First-principles data

tetragonal RhRuHf6 (space group I4/mmm) was studied in hybrid DFT (HSE06) (remark: without LO-TO splitting), where its top zone-centre optical mode equals 161 1/cm.